Simulation summary

Ir-Co compound Ir3Co4 (space group #166) | r²SCAN | lattice parameter a 2.641 Å | unit-cell parameter c 43.84 Å | ρ 15.28 g cm⁻³ | ⟨dNN⟩ 2.521 Å | shortest nearest-neighbor distance 2.454 Å
CdI2 (cadmium iodide) (space group #164), ultrathin sheet, 3 layers thick | mBEEF | ionization potential (IP) 6.92 eV
Ti-Ag-Al compound Ti4AgAl5 (space group #123), (1 1 0) facet, 4.0 Å thick | r2SCAN+D3(BJ) | electronic DOS in a window of about ±0.2 eV centered on the Fermi energy 1.351 states/eV per atom
paramontroseite VO2 (space group Pnma), Cl substituting for O (site 1 of 2), 1 in 16 | GGA-PBEsol | electronic DOS in a window of about ±0.4 eV centered on the Fermi energy 0.539 states/eV per atom | spin polarization near the Fermi level 82.42 % | net μ_spin per cell 9 μ_B | highest spin magnetic moment among all atomic sites 1.207 μ_B
Al5Ga3P5Sb3 (space group #25), boron incorporated on the aluminum sublattice (B(Al)) (site 2 of 5), 1/10 substitution | PET-MAD-S 1.6 (machine-learned potential) | energy of substitution 1.86 eV
scheelite hafnium germanate | HSE | theoretical maximum gap around the Fermi energy 6.208 eV | theoretical energy gap between occupied and unoccupied states 6.208 eV
CsCdN3O6 (space group R3) | GW (G0W0@r2SCAN) | theoretical maximum gap around the Fermi energy 5.701 eV | theoretical energy gap between occupied and unoccupied states 5.701 eV
barium zirconium phosphide BaZrP2 (space group #166) | PET-OMAD-S (machine-learned potential) | ΔEf -1.17 eV/atom
Ba8IrO2 (space group P-1), neutral O interstitial, 33-atom cell | r2SCAN+D3(BJ)-ATM (remark: doubtful: the average over energy may be far from the value at the Fermi level itself, and can even change the other way) | electronic DOS in a window of about ±0.4 eV centered on the Fermi energy 0.790 states/eV per atom
Ir6NiGa5, (001) film, about 13 Å thick ({110} on the underlying cubic axes), with In for the outermost Ga | r²SCAN | total magnetic moment per atom 0.15 μB per atom
praseodymium cobalt boride PrCo2B2 (space group #139), (1 0 1) facet, 9.9 Å thick | GGA-PBEsol | E_vac − EF 4.76 eV
Ga2InAs2Sb(1 0 0) slab (space group #44), 8.4 Å thick | PBEsol+D3 (remark: doubtful: it includes the strain energy of another functional's geometry) | surface energy per unit area 0.71 J/m2
FeB-type hafnium monosilicide | rev-vdW-DF2 | electronic DOS in a window of about ±0.2 eV centered on the Fermi energy 0.214 states/eV per atom
Pb3GeTe12 (space group #139) | GGA-PBEsol | ΔEf -0.11 eV/atom
beryllium mercury telluride BeHg5Te6 (space group #8), (0 1 0) facet, 13.5 Å thick | HSE | CBM depth below vacuum 4.11 eV
palladium gold telluride Pd8Au2Te (space group #12), (1 1 0) facet, 7.8 Å thick | r2SCAN+SOC | E_vac − EF 4.83 eV